{"formula": "YMgCuAs₂", "sg": "P3m1, No. 156", "xc": "r2SCAN+rVV10", "bulk modulus [GPa]": 77}
{"formula": "BCN", "sg": "P3̄m1, No. 164", "xc": "r2SCAN meta-GGA", "bulk modulus [GPa]": 390}
{"formula": "RhVO₄ (rhodium vanadate)", "sg": "Cmmm, No. 65", "xc": "r2SCAN meta-GGA", "bulk modulus [GPa]": 263}
{"formula": "Na₂BiIO₆", "sg": "R3̄, No. 148", "xc": "r2SCAN+rVV10", "bulk modulus [GPa]": 112}
{"formula": "Ba₄Mo₂TcO₁₂", "sg": "P6₃mc, No. 186", "xc": "r2SCAN+U", "bulk modulus [GPa]": 109}
{"formula": "Ba₆Ni₅O₁₅", "sg": "R32, No. 155", "xc": "r2SCAN+U", "bulk modulus [GPa]": 109}
{"formula": "LiLaCdTeO6", "sg": "R3", "xc": "r2SCAN+rVV10", "bulk modulus [GPa]": 105}
{"formula": "Er₇Mn₈O₂₄", "sg": "Pm, No. 6", "xc": "r2SCAN+U", "bulk modulus [GPa]": 185}